Calculated properties

Q: What does r²SCAN give for C on Al's site next to C on Al's site in alpha-Al2O3 [R-3c] (charge -2) (remark: such values missed their lab check, which had only other elements)?
A: The initial-state Al 2p BE shift vs. the perfect crystal (avg. of 2 atoms, 2.8 Å from defect center) is -0.53 eV and the initial-state Al 2p BE shift vs. the perfect crystal (avg. of 2 atoms, 3.5 Å from defect center) is -1.08 eV.